First-principles data

According to PBEsol, Nb2MoRh (Fm-3m) has a formation energy of -0.21 eV per atom.

At the rigid-ion Morse (force field) level, ordered Sr$_{0.5}$Ca$_{0.5}$O (R-3m) shows a bulk modulus of 95 GPa.